Computed values

DD-PBE0 on HSE06 geometries predicts that nickel at the silicon position (Ni_{Si}) in sinoite (disilicon dinitride oxide) (charge +1, spin 5/2, about C1 symmetry, nucleus: Ni with 1 O at 1.75 Å and 3 N at 1.85 to 1.89 Å, part of the defect and with the most spin) (remark: not checked against measurements; the sign means little, as η is near 1) has a ⁶¹Ni quadrupole coupling constant of -15.8 MHz.